| formula | symmetry | functional | Hill-averaged Poisson ratio | polycrystalline longitudinal sound velocity [km/s] | transverse wave speed cT in a polycrystalline solid [km/s] | Debye temperature from elastic constants [K] |
|---|---|---|---|---|---|---|
| Sr2AgGa | Amm2, No. 38 | PBEsol | 0.321 | 3.127 | 1.604 | 171.7 |